First-principles data

LiB₃CO₃ in C2 by r²SCAN -> volume 7.4 A^3/atom
Ba₂ZrB₄O₁₀ in C2 by r²SCAN -> shear modulus 112 GPa, Young's modulus E 272 GPa
NaYb(CO₃)₂ in R3̄ by r²SCAN (remark: the magnetic order is undecided) -> site magnetic moment (max.) 0.91 μ_B, μ0M 0.00 T, ferromagnetic stabilization energy relative to the lowest competing magnetic order -0.4 meV per magnetic atom
BaTeS in Cmcm by PBE -> ρ_calc 4.84 g/cm3, energy relative to the most stable decomposition products 88 meV/atom, cohesive energy of the solid 3.79 eV/atom